crystal & space group & method & magnitude of the valence-band spin splitting [meV] & conduction-band spin splitting Δ$_c$ [meV] \\
\hline
K$_2$SrAsS$_4$ & P1 & r²SCAN with spin–orbit coupling & 10 & 5 \\
hexagonal P$_4$O$_{10}$ & R3c & r²SCAN with spin–orbit coupling & 4 & 0.00 \\